DFT results

At the r2SCAN+SOC level, L12 Pd3Cr (remark: not the ground state) shows a magnetic moment of 0.79 μB/atom. At the LDA level, monoclinic Tl2KRbBr3Cl (Pm) (remark: doubtful) shows a hole mass (harmonic mean over directions) of 0.929 m_e.